With DFT-HSE06, we obtain for a neutral Hf-on-Zr antisite (site 2 of 3) in HfZr3 (space group Pmm2) (32-atom cell, Zr-rich) (remark: doubtful: it includes the strain energy of another functional's geometry) a defect formation enthalpy ΔH_f of -0.01 eV.
With r2SCAN+rVV10, we obtain for a neutral Ni-site vacancy (VNi) (site 1 of 2) in Sc₅PdNi₄ (space group #123) (40-atom supercell, referenced to the pure elements) (remark: doubtful: it includes the strain energy of another functional's geometry) a defect formation enthalpy ΔH_f of 1.45 eV.
With DFT-HSE06, we obtain for a neutral C vacancy in Zr2AuC (space group P21/m) (32-atom cell, from the pure elements) (remark: doubtful: it includes the strain energy of another functional's geometry) a defect formation enthalpy ΔH_f of 2.49 eV.
With BEEF-vdW, we obtain for a neutral Li interstitial defect (Liᵢ) in ordered In₀.₂₅Al₀.₇₅Sb (space group #121) (32-atom supercell, referenced to the pure elements) (remark: doubtful: it includes the strain energy of another functional's geometry) a defect formation enthalpy ΔH_f of 0.43 eV.
Calculations on a neutral Sb antisite on the Rh site (Sb_Rh) in VRhSb (space group #216) (24-atom supercell, referenced to the pure elements) with DFT (LDA) (remark: doubtful: it includes the strain energy of another functional's geometry) yield a defect formation enthalpy ΔH_f of 4.62 eV.
Calculations on the neutral W self-interstitial (Wᵢ) in Ta₂NbWC₂ (space group #156) (24-atom supercell, referenced to the pure elements) with PET-OMat-S (machine-learned potential) yield a defect formation enthalpy ΔH_f of 8.33 eV.
Calculations on a neutral O-site vacancy (VO) (site 1 of 2) in Ca₂ZnO₃ (space group #71) (30-atom supercell, referenced to the pure elements) with PBEsol+D3(BJ) (remark: doubtful: it includes the strain energy of another functional's geometry) yield a defect formation enthalpy ΔH_f of 5.95 eV.
With DFT-HSE06, we obtain for a neutral Sc antisite on the Ga site (ScGa) (site 1 of 2) in ScIn₃Ga₂N₆ (space group #156) (36-atom supercell, referenced to the pure elements) (remark: doubtful: it includes the strain energy of another functional's geometry) a defect formation enthalpy ΔH_f of -2.90 eV.
Calculations on a neutral H interstitial in InGa3AsSb3 (space group R3m) (32-atom cell, from the pure elements) with DFT-PBEsol yield a defect formation enthalpy ΔH_f of 0.97 eV.
With DFT-HSE06, we obtain for a neutral Cr vacancy (14-fold site) in Ta13Cr3 (space group Amm2) (32-atom cell, Ta-rich) (remark: doubtful: it includes the strain energy of another functional's geometry) a defect formation enthalpy ΔH_f of 3.14 eV.
With DFT-PBEsol, we obtain for a neutral Te-site vacancy (VTe) (site 1 of 3) in Ca₄MgTe₅ (space group #166) (30-atom supercell, referenced to the pure elements) a defect formation enthalpy ΔH_f of 3.95 eV.
With DFT-PBEsol, we obtain for a neutral O-site vacancy (VO) (next to 1 Ag and 3 Ga) in Ag₂CrGaO₄ (space group #12) (32-atom supercell, referenced to the pure elements) a defect formation enthalpy ΔH_f of 3.85 eV.
With SevenNet-l3i5 (machine-learned potential), we obtain for a neutral Co-site vacancy (VCo) (next to 6 Co and 6 Ir) in Ir₃Co₅ (space group #139) (32-atom supercell, Ir-rich conditions) a defect formation enthalpy ΔH_f of 1.11 eV.
With DFT (LDA), we obtain for a neutral Zn vacancy (site 3 of 3) in Zn12In (space group C2/m) (26-atom cell, In-rich) (remark: doubtful: it includes the strain energy of another functional's geometry) a defect formation enthalpy ΔH_f of 1.22 eV.
With DFT (LDA), we obtain for a neutral C vacancy (next to 6 Hf) in Hf3ZrC2N2 (space group R3m) (32-atom cell, from the pure elements) (remark: doubtful: it includes the strain energy of another functional's geometry) a defect formation enthalpy ΔH_f of 2.15 eV.
Calculations on a neutral P antisite on the As site (PAs) (site 2 of 7) in ordered InP₀.₁₂₅As₀.₈₇₅ (space group #6) (32-atom supercell, referenced to the pure elements) with TPSS (remark: doubtful: it includes the strain energy of another functional's geometry) yield a defect formation enthalpy ΔH_f of -0.01 eV.